With SCAN, we obtain for a sheet of MoSe2 a theoretical band gap of 1.58 eV.